DFT results

Calculations on the Lu–Tl pair (neutral atoms, isolated) (for the lowest-energy unrestricted determinant found) with scalar-relativistic Hartree-Fock (remark: unlike r2SCAN's) yield a net number of unpaired spins (1 Å apart) of 4, a net number of unpaired spins (1.1 Å apart) of 4 and a net number of unpaired spins (1.6 Å apart) of 4.
Calculations on Al(acac)(CH3) adsorbed on Al/Ni-terminated NiAl(110) (acac: acetylacetonate) with rev-vdW-DF2 (remark: this method missed its lab check) yield a formation energy (against Al(s), CH4(g), H2O(g) and H2(g)) of 2.85 eV.
Calculations on gaseous OF (name: oxygen monofluoride) with binary-encounter-Bethe (BEB) theory on Hartree-Fock orbitals with an ωB97M-V threshold yield a peak total electron-impact ionization cross section of 2.43 Å².
With optB88-vdW//rev-vdW-DF2, we obtain for the Ti(NH)I3* + H* → Ti(NH)I2* + HI* step on the (100) surface of TiN with mixed N/Ti termination (remark: this method puts whole depositions too far uphill) a reaction energy (each species adsorbed separately) of 1.68 eV.
With optB88-vdW//r2SCAN+rVV10, we obtain for Mo(CO)6 adsorbed on a full inhibitor layer of methanesulfonic acid (bound by MeSO3H + OH* → CH3SO3* + H2O; 3.6 per nm²), less one molecule per cell, on a-Al2O3 slab with 7.2 surface OH per nm² (simulation cell cross-section 1.11 nm²) (remark: not checked against measurements; one patch of a glass that a learned potential made; the slab has a lower form) a molecular adsorption energy (negative if bound) of -0.84 eV.
Calculations on thermal ALD cycle MoF5/purge/CH3CH2I/purge/H2/purge for Mo growth on Mo(110) (doses: 10 Pa for 2 s then 100 Pa for 10 s then 100 Pa for 10 s, with 5 s purges) with a mean-field microkinetic model on r2SCAN+rVV10//rev-vdW-DF2 (worse than guessing on published processes) (remark: this model missed its lab check; self-limited growth; growth that counts as self-limited may still rise with the dose) yield a net Mo growth per cycle (300 °C) of 0.30 atoms/nm² and a net Mo growth per cycle (400 °C) of 1.9 atoms/nm².
With rev-vdW-DF2//r2SCAN+rVV10, we obtain for the reaction HfCl4 → HfCl3* + Cl* at a full inhibitor layer of trimethylamine (bound by NMe3 → C3H8N* + ½ H2; 3.2 per nm²) on clean (0001) facet of Ru (simulation cell cross-section 1.57 nm²) (remark: not checked against measurements; the inhibitors move aside, over an unknown barrier) a reaction energy (from the separated reactants to the adsorbed products) of -1.57 eV.
Calculations on the gas-phase dissociative ionization e⁻ + InCl(NMe2) → In(NMe2)⁺ + Cl + 2 e⁻ with CCSD(T)//ωB97X-D3(BJ) (remark: not checked against measurements) yield a thermochemical threshold energy at 0 K of 9.27 eV.
With r²SCAN, we obtain for fcc Ir Σ5 (001) twist grain boundary containing Cl (1 solute atom per 0.74 nm²) (remark: not checked against measurements) a free-surface segregation energy from a substitutional site in bulk Ir (negative if bound) (solute at its most stable site on either fracture surface) of -6.64 eV.
With HSE06, we obtain for the Al–Al complex (AlSi–AlSi) in silicon-I (charge -1, spin 1/2, about D3d symmetry, nucleus: Al with 3 Si at 2.40 to 2.41 Å and 1 Al at 2.64 Å, part of the defect and with the most spin, mean of 2 alike) (remark: the isotropic part lacks core polarization) an isotropic ²⁷Al hyperfine coupling a of 40.9 MHz and an axial ²⁷Al hyperfine coupling b (A∥ = a + 2b) of 33.4 MHz.
Calculations on a Ga atom (with a share of the trapped electrons; neighbours O at 1.90, 1.90 and 1.96 Å; H at 1.86 Å; nearest metal Ga at 2.43 Å; 1.58 Å from the defect) at an O vacancy holding one H (charge -1; as H on metal; the missing O was bonded to 3 Ga; nearest metals Ga at 1.6 Å, Ga at 1.8 Å, Ga at 2.1 Å, Ga at 3.4 Å and Ga at 3.4 Å) in a-GaZnO (Ga:Zn = 5:1) with r2SCAN ΔSCF (remark: not checked against measurements; a learned potential made the glass; metals trap two of the electrons, and in HSE06 such forms are almost never as stable as charge +1; without the cell's charged background, about 0.2 eV higher per unit of positive charge) yield a core-level Ga 2p binding-energy shift (relative to its element's mean in the defect-free film) of -0.31 eV.
With ωB97M-V/SMD//B3LYP-D4, we obtain for the third transition state in the aqueous oxidation of the Ge-Si bond of GeH(SiH3)(OH)-SiH3 (a cluster model of SiGe) by H2O2 (3 further explicit waters, etchant at 1 mol/L, multistep oxidation; at this point: Ge-O forms and O-O breaks) an intrinsic atomic orbital charge on the central Ge of 0.06 e, an intrinsic atomic orbital charge on the leaving Si of 1.02 e and a Ge-O Wiberg bond order (forming bond) of 0.14.